The initial uptake of bis(ethylcyclopentadienyl)ruthenium after the inhibitor diethyl sulfide (100 Pa; a layer with a one-molecule gap in each cell wherever it stays) on adsorbate-free Ru(0001) against model SiOCH (methylated a-SiO2, 2.8 Si-bound CH3 and 1.4 OH per square nanometre) (precursor supplied at 10 Pa) was studied in transition-state theory on r2SCAN+rVV10 (no better than guessing on published processes) (remark: this method missed its lab check on sticking probabilities; first steps on ideal surfaces, not a film's selectivity; one patch of a glass that a learned potential made; the slab may have a lower form; this approach missed its lab check on selectivity; uptake on Ru(0001) is rough; uptake on SiOCH may be too high), where its log10 of the ratio of the uptake rate on Ru(0001) to that on SiOCH at 250 °C equals 18.5 and its log10 of the ratio of the uptake rate on Ru(0001) to that on SiOCH at 350 °C equals 15.1.